compound, space group, system, functional, remark, result, experimental value
Ta2O5, No. 65, (001)-plane biaxial strain: +0.5%, PBEsol, -, "wavenumber of the lowest-lying optical phonon at the Brillouin zone centre (negative if imaginary) 27.33 cm^-1; orientationally averaged electronic relative permittivity εr,∞ 5.516; orientationally averaged refractive index in the long-wavelength limit 2.349", "unstrained Ta2O5 (phase not stated): electronic permittivity = 4.84 (from refractive index squared), refractive index = 2.24 (single crystal, at 514.5 nm)"
YLuAl2O6, No. 121, -, SevenNet-l3i5 (machine-learned potential), -, wavenumber of the lowest-lying optical phonon at the Brillouin zone centre (negative if imaginary) -191.8 cm^-1, -
ordered AlP0.5As0.5, No. 156, constrained to the Ga2PAs lattice, PBE, -, "wavenumber of the lowest-lying optical phonon at the Brillouin zone centre (negative if imaginary) 88.33 cm^-1; orientationally averaged electronic relative permittivity εr,∞ 8.821", -
Cs3AgO, No. 194, -, MACE-MPA-0+D3(BJ) (machine-learned potential), -, wavenumber of the lowest-lying optical phonon at the Brillouin zone centre (negative if imaginary) 22.96 cm^-1, -
AlB2-type MoB2, -, sheared by +2.25% between the [0001] and [11-20] axes, r2SCAN, "doubtful: differences from other cells or methods may come from unequal k-meshes, smearings or other settings", wavenumber of the lowest-lying optical phonon at the Brillouin zone centre (negative if imaginary) 277.7 cm^-1, -
hexagonal VB2, -, -, r2SCAN, -, wavenumber of the lowest-lying optical phonon at the Brillouin zone centre (negative if imaginary) 478.2 cm^-1, -
HP3-SiS2, -, -, PET-OMat-S+D3(BJ) (machine-learned potential), -, wavenumber of the lowest-lying optical phonon at the Brillouin zone centre (negative if imaginary) 122.6 cm^-1, -
InBeP, No. 129, -, PBE, -, wavenumber of the lowest-lying optical phonon at the Brillouin zone centre (negative if imaginary) 32.69 cm^-1, -